{"compound": "Sc5Co4Si", "space_group": "P4/mmm", "method": "GGA-PBEsol", "remark": "doubtful", "DOS spin polarization near E_F [%]": 36.08}
{"compound": "V6WFe", "space_group": "P4/mmm", "method": "SevenNet-l3i5 (machine-learned potential)", "frequency of the lowest Γ-point optical mode (negative values denote imaginary frequencies) [cm^-1]": 115.3}
{"compound": "Fe14AlSn", "space_group": "Cmmm", "system": "biaxially strained by +2% in the (010) plane", "method": "CHGNet 0.3.0 (machine-learned potential)", "energy difference ΔE with respect to the unstrained lattice [meV/atom]": 5.778, "mean in-plane normal stress in the tension-positive convention [GPa]": 3.702}
{"compound": "NbGeW2Si2", "space_group": "Amm2", "method": "r2SCAN+SOC", "remark": "doubtful: it includes the strain energy of another functional's geometry", "ΔH_f [eV atom⁻¹]": 0.17}
{"compound": "Cs2SI2Br4", "space_group": "I4/mmm", "method": "PET-MAD-S 1.6 (machine-learned potential)", "compression modulus [GPa]": 11}
{"compound": "Zr6RuIn2", "space_group": "P-62m", "method": "r²SCAN", "calculated band gap [eV]": 0.00}
{"compound": "Au5GaP", "space_group": "P4/mmm", "method": "PBEsol+SOC", "calculated band gap [eV]": 0.00}
{"compound": "Ca2CuGe2", "space_group": "C2/m", "method": "r²SCAN", "minimum distance from Ge to its nearest neighbors [angstrom]": 2.503, "longest Ge–neighbour distance in the first coordination sphere [angstrom]": 3.249}
{"compound": "Ag7Al", "space_group": "Pmmm", "method": "PET-OMAD-S (machine-learned potential)", "frequency of the lowest Γ-point optical mode (negative values denote imaginary frequencies) [cm^-1]": 60.12}
{"compound": "W2N3Br3", "space_group": "Pm", "system": "with the lattice vectors of W2N3I3", "method": "rev-vdW-DF2", "DOS within ~0.2 eV of E_F [states/eV per atom]": 0.517}
{"compound": "Mo3Cr2", "space_group": "P4/mmm", "method": "MN12-SX", "calculated band gap [eV]": 0.00}
{"compound": "RbKHgSb", "space_group": "P6_3mc", "method": "MS-B86bl", "volume [A^3/atom]": 41.3}